At the RPBE//rev-vdW-DF2 level, decomposition of adsorbed CH3CH(CH3)NC(CH3)(O)NC(CH3)CH3 to adsorbed CH3CH(CH3)NC(CH3)O and adsorbed CH3C(CH3)N on the Co(0001) surface (remark: not checked against measurements) shows a reaction energy relative to isolated adsorbed species, without coadsorbate interactions of -1.92 eV. At the LAK + Boltzmann transport with a constant mean free path level, hexagonal La7Pd3 in P63mc, hexagonal (r2SCAN lattice parameters and atomic positions) (remark: the same calculation in r2SCAN missed its lab check) shows an ordinary Hall coefficient for B ∥ a and ωcτ ≪ 1 at 295 K (RH < 0 for electrons) of 3.27 ×10⁻¹⁰ m³/C, an ordinary weak-field Hall coefficient at 295 K with the field along the c axis (negative for electron-like carriers) of -16.0 ×10⁻¹⁰ m³/C and an orientation-averaged normal Hall coefficient at 295 K (low field, negative for n-type conduction) of -3.15 ×10⁻¹⁰ m³/C. At the HSE06 level, a vacancy of O next to a vacancy of O in HfSiO4 in I41/amd (charge +1, spin 1/2, about C2v symmetry, nucleus: Hf with 6 O at 2.09 to 2.21 Å, 2.93 Å from the atom with the most spin) shows a spin density integrated over the atom's Voronoi cell of 0.096 electrons and a Nd↑ − Nd↓ in the atom's PAW sphere of 0.066 electrons. At the rev-vdW-DF2 level, S adsorbed on Mo(110) (S areal density 1.8 nm⁻², minimum-energy site) shows a smallest of the three sulfur vibration frequencies in the rigid-lattice approximation of 40 cm^-1, a wavenumber ν̃ of the second highest of three localised sulfur vibrations in a static lattice of 246 cm^-1 and a largest of the three sulfur vibration frequencies in the rigid-lattice approximation of 319 cm^-1. According to LAK on r2SCAN geometries, an O atom (bonded to 2 In, 1 Ga and 1 Zn; 2.87 Å from the defect) at interstitial H (charge -1; as H on metal; nearest metals Ga at 1.5 Å, Ga at 2.5 Å, Ga at 2.6 Å, Zn at 3.2 Å and Ga at 3.4 Å) in low-density a-InGaZnO4 (ρ = 5.53 g/cm³) (remark: such values missed their lab check; a learned potential made the glass; usually not the lowest form at this charge; includes a lasting rearrangement of the glass) has a nuclear quadrupole coupling constant C_Q of ¹⁷O of -2.05 MHz. According to transition-state theory on HSE06-D3(BJ)//r2SCAN+rVV10 with a CCSD(T) cluster correction, the reaction Si-H* + AlMe2Cl → Si-AlMeCl* + CH4 (ligand exchange on a hydrogen-ended surface) on H-saturated Si(100)-2×1 (two H per dimer, one on each Si) (computational cell spanning 1.18 nm^2) (remark: not checked against measurements) has a base-10 logarithm of the forward reaction rate (s⁻¹ per vacant site) for the gaseous reactant at 1 Torr and 100 °C of -10.9, a base-10 logarithm of the forward reaction rate (s⁻¹ per vacant site) for the gaseous reactant at 1 Torr and 200 °C of -8.5, a base-10 logarithm of the forward reaction rate (s⁻¹ per vacant site) for the gaseous reactant at 1 Torr and 300 °C of -6.9, a base-10 logarithm of the forward reaction rate (s⁻¹ per vacant site) for the gaseous reactant at 1 Torr and 400 °C of -5.8, a log10(k/s⁻¹) from the adsorbed state at 100 °C of -7.2 and a log10(k/s⁻¹) from the adsorbed state at 200 °C of -3.1. According to harmonic transition-state theory on optB88-vdW//rev-vdW-DF2, the reaction NO* → N* + O* on Sc/Si-terminated ScSi(010) (axes c < a < b) (remark: the same calculation in rev-vdW-DF2 missed its lab check on barriers; the program warned about an electronic state) has a log10 of the reverse rate constant in s⁻¹ at 300 °C, per site at unit coverages of -7.7. At the scalar-relativistic CCSD(T) level, an isolated neutral Cu–Re atom pair (lowest-lying state found, measured from the free-atom dissociation limit) (remark: not checked against measurements; lacks spin-orbit coupling, which matters here; less sure, as one determinant describes the pair poorly) shows a V(r = 1 Å) of 151.8 eV, a V(r = 1.1 Å) of 93.55 eV, a V(r = 1.2 Å) of 58.46 eV and a V(r = 1.5 Å) of 15.22 eV. According to HISS + transition-state theory with a kT/h prefactor, V_O near the a-Al2O3/a-InGa3Zn2O8 interface (1.9 Å into the amorphous Al2O3 from interface 2, total charge +2, reaction: H in the O vacancy + H on a nearby anion → the vacancy + H2) (remark: one path at one site in one model; not checked against measurements) has a log₁₀ of the forward reaction rate (s⁻¹) including zero-point energy at 125 °C of -1.1, a log₁₀ of the forward reaction rate (s⁻¹) including zero-point energy at 400 °C of 4.9, a log10 of the backward rate constant in s⁻¹, including ZPE correction, at 125 °C of 4.6 and a log10 of the backward rate constant in s⁻¹, including ZPE correction, at 400 °C of 8.3. According to r2SCAN on r2SCAN+rVV10 geometries, 2H-WS2 (P63/mmc) with P on 2.08% of the S sites (7.7×10²⁰ cm⁻³) (bulk layered crystal, periodic array of neutral dopants, at the undoped r2SCAN+rVV10 lattice, no spin-orbit coupling) (remark: not checked against measurements) has a depth of the Fermi level below the VBM (pristine host, same hole density, compensating jellium) of 0.423 eV. According to HSE06, Nb on C's site in C in Fd-3m (in its lowest form at each charge) has a (0/+1) level relative to the valence band maximum of 2.49 eV, a dε(+1/0)/dP, referenced to the VBM of 4 meV/GPa and a pressure coefficient of EC − ε(+1/0) of 1 meV/GPa. According to r2SCAN+rVV10, perovskite BaTiO3 ((001) film at +2% biaxial strain, space group Amm2) (remark: not checked against measurements) has a ΔE_strain relative to the unstrained structure of 17.1 meV per formula unit and an average biaxial stress (+ tensile, − compressive) of 2.3 GPa.